compound & symmetry & case & theory & remark & result \\
\hline
rearranged configuration of F-bearing a-SiO$_{2}$ after HF adsorption at 2.8 molecules/nm² & - & surface unit cell of 1.45 nm² & rev-vdW-DF2//r2SCAN+rVV10 & a rebuilt layer, which a real surface needn't reach; one patch of a glass that a learned potential made & vacuum potential energy step change from the unmodified surface, relative to the deep-slab potential -0.50 eV \\
reduced-density amorphous InGaZnO$_{4}$ (ρ = 5.24 g cm⁻³) & - & O atom (bonded to 3 In; 3.39 Å from the defect) at an O vacancy (charge 0; the missing O was bonded to 3 In and 1 Zn; nearest metals In at 1.5 Å, In at 2.0 Å, Zn at 2.8 Å, In at 2.8 Å and In at 3.3 Å) & LAK on r2SCAN geometries & such values missed their lab check; a learned potential made the glass & C_Q(¹⁷O) 4.98 MHz \\
adsorbed Cl$_{2}$ on fluorinated monoclinic-phase HfO$_{2}$(001) with a bridging F density of 7.6 nm⁻² & - & 0.95 intact molecules per nm² & r2SCAN+rVV10 & not checked against measurements; one of several forms of this termination; the surface is metastable, as it has a lower form & ΔE$_{ads}$ (negative means binding) -0.63 eV \\
gaseous SbCl4 & - & name: antimony tetrachloride & B2GP-PLYP-D3(BJ)//ωB97X-D3(BJ) & not checked against measurements & vertical ionization potential 9.33 eV; adiabatic ionization energy 8.18 eV; VEA 3.51 eV; adiabatic electron affinity (AEA) 4.45 eV; negative-ion vertical detachment energy 4.97 eV \\
ZrO2 & Pca21 & C on Zr's site & HSE06 & the carriers may be the host's own; a charge may not be stable; a further charge may be stable & max. stable charge state q 4 e \\
CO on O/Rh(211) at an O precoverage of 7.5 atoms/nm² & - & 1.07 nm² surface supercell & rev-vdW-DF2 & - & shortest C-Rh distance (adsorbate C, surface Rh) 1.97 angstrom; intramolecular C–O bond length of the adsorbed species 1.17 angstrom \\
CH$_{2}$CH$_{2}$OH on F/Mo(110) at an F precoverage of 10.7 atoms/nm² & - & 1.12 nm² surface supercell & rev-vdW-DF2 & this method missed its lab check on clean surfaces; the layer has a lower arrangement that the search missed & formation energy w.r.t. CH$_{4}$(g) + H$_{2}$O(g) + H$_{2}$(g) 0.87 eV; ΔΔE_ads vs. clean surface (positive = weaker binding) -0.03 eV \\
the gas-phase dissociation Ni(CO)2(NH3) → Ni(CO)2 + NH3 & - & - & B2GP-PLYP-D3(BJ)//ωB97X-D3(BJ) & not checked against measurements & bond dissociation energy at 0 K 1.22 eV \\
HCO* → CO* + H* on the Sc/Si-terminated ScSi(010) surface (lattice constants c < a < b) & - & - & RPBE//rev-vdW-DF2 & not checked against measurements; the program warned about an electronic state & Δ$_{r}$E for separately adsorbed species -0.11 eV \\
reaction 2 Ni(Me-amd)2(g) + SiH3CH3(g) → Ni2Si(s) + 2 HMe-amd(g) + 2 CH3NCCH2(g) + 2 CH2NH(g) + 3/2 H2(g) + CH3(g) & - & HMe-amd: N,N'-dimethylacetamidine, Me-amd: N,N'-dimethylacetamidinate & ωB97M(2) with measured sublimation enthalpies and rev-vdW-DF2's formation energy of the solid & the same calculation in ωB97M-V missed its lab check & 298 K reaction enthalpy 4.75 eV \\
amorphous In-Ga-Zn oxide (In:Ga:Zn = 1:2:1) & - & O atom (bonded to 1 In and 2 Ga; 3.03 Å from the defect) at an O vacancy (charge 0; the missing O was bonded to 1 In, 2 Ga and 1 Zn; nearest metals Ga at 1.6 Å, In at 1.6 Å, Zn at 1.9 Å, Ga at 3.2 Å and Ga at 3.2 Å) & r2SCAN & such values missed their lab check; a learned potential made the glass; includes a lasting rearrangement of the glass & C_Q(¹⁷O) 5.32 MHz; η (EFG) 0.29 \\
the aqueous equilibrium [Ru(H2O)6]³⁺ + C5H7NO4²⁻ ⇌ [Ru(C5H8NO4)(OH)(H2O)3]⁺ + 2 H2O & - & ligand, in any protonation state: L-glutamate & ωB97M-V/C-PCM//B3LYP-D4 with no outer waters & the same calculation in ωB97M-V/SMD missed its lab check & log10 of the stability constant at 25 °C 57.6 \\
layered Ruddlesden-Popper perovskite Sr$_{2}$ZrO$_{4}$ & - & (001) film under -2% biaxial strain, Pbca, axes of the ideal Ruddlesden-Popper cell with a ≤ b & LDA & the same calculation in PBEsol on the r2SCAN+rVV10 structure missed its lab check & electronic contribution to the permittivity along a 4.23; ε$_{∞}$ along b 4.23; clamped-ion dielectric constant in the c direction 4.18 \\
gas-phase dissociative electron attachment e⁻ + TaCl4(OEt) → TaCl4⁻ + OEt & - & - & B2GP-PLYP-D3(BJ)//ωB97X-D3(BJ) & not checked against measurements; a ground state's spin is unsure; a structure keeps a stray imaginary mode & thermodynamic threshold (T = 0 K) 2.55 eV \\
Re$_{3}$N (rhenium nitride) & P-6m2, hexagonal & r2SCAN-optimized geometry & PBEsol + Boltzmann transport with a constant mean free path & the same calculation in r2SCAN missed its lab check & Hall carrier concentration n$_{H}$ at 295 K (from the magnitude of the mean R$_{H}$) 12.7 ×10²² cm⁻³; μ$_{Hall}$/ℓ (T = 295 K, MFP ℓ in nm) 0.585 cm²/(V s) \\
the gas-phase abstraction Ir(EtCp)(cod) + H → Ir(cyclo[C(CHCH3)CHCHCHCH])(cod) + H2 & - & cod: 1,5-cyclooctadiene & PW6B95-D3(BJ)//ωB97X-D3(BJ) & the same calculation in ωB97M-V missed its lab check on activation energies & doublet TS enthalpy relative to isolated reactants (T = 298 K) 6.6 kJ mol⁻¹ \\
gaseous Ru(NH2)3 & - & name: triamidoruthenium & binary-encounter-Bethe (BEB) theory on Hartree-Fock orbitals with an ωB97M-V threshold & not checked against measurements; Hartree-Fock's electronic state may differ from DFT's & peak total electron-impact ionisation cross-section 13.2 Å²; electron energy at the ionization cross section maximum 78 eV \\
(010)-oriented YF$_{3}$ surface & - & reaction Y* + 3 F* + 2 Hhfac(g) → Y vacancy + YF(hfac)2(g) + 2 HF(g) at a top Y atom (originally bonded to 8 F), surface unit cell of 1.66 nm² & ωB97M-V//r2SCAN+rVV10 & r2SCAN+rVV10 missed its lab check on which materials etch & overall energy of reaction per atom etched 5.19 eV \\
am-Ga$_{2}$O$_{3}$ & - & Ga atom (neighbours O at 1.83, 1.85, 1.85 and 1.90 Å; nearest metal Ga at 2.80 Å), quenched structure 1, no defects & HSE06 ΔSCF on r2SCAN geometries & not checked against measurements; a learned potential made the glass & ΔE$_{B}$(Ga 2p) with respect to the pristine-film Ga average 0.19 eV \\
bare Ru(0001) slab & - & F atom (in F4W; bonded to W; one of 2 alike) of the adsorbed product of the step WF5* → WF4* + F* (earlier: WF6 dissociates at its bond to F), surface coverage 0.99 nm⁻² & r2SCAN ΔSCF on r2SCAN+rVV10 geometries & its lab check passed, but had no case like this; the product may have lower forms & BE(F 1s) relative to the Fermi edge with single-line experimental calibration 684.65 eV \\
hydroxylated α-Al2O3(0001), with 15.3 bridging OH per nm² & - & band of the Al-O stretch of OH bonded to two Al (2 modes per cell) at the reacting site before the step O-H* + O-MoF5* → (O)2MoF4* + HF (earlier: MoF6 binds at O-H and loses F as HF), 1.4 nm² cell & PBEsol & - & average interatomic distance in the bonds that stretch 1.811 angstrom \\
gas-phase dissociation Ga(C5Me5)Me2⁻ (rearranged) → GaMe2⁻ + C5Me5 & - & - & ωB97M-V//ωB97X-D3(BJ) & not checked against measurements & 0 K dissociation energy 1.76 eV \\
3C-silicon carbide & F-43m, cubic & silicon-site zinc (ZnSi), global-minimum configuration found for each charge state & r2SCAN & not checked against measurements & acceptor ionization energy (0/1−) 0.57 eV; pressure dependence of the (0/-1) level above E$_{V}$, d(E$_{T}$ − E$_{V}$)/dP 2 meV/GPa; pressure coefficient of the (0/-1) transition level relative to the conduction band, as depth below the CBM -5 meV/GPa \\
SiF$_{4}$* dissociation to SiF$_{3}$* + F* on Si/Ir(211) with 16.4 Si atoms/nm² & - & 1.09 nm² surface supercell & rev-vdW-DF2 & the layer is metastable & Si–F distance in the transition state, breaking bond 1.76 angstrom; abs(ν$_{imag}$) at the TS, rigid slab 26 1/cm; Bader charge on the adsorbate in the transition state (net) -0.43 e; ΔZPE‡ (forward) -0.04 eV \\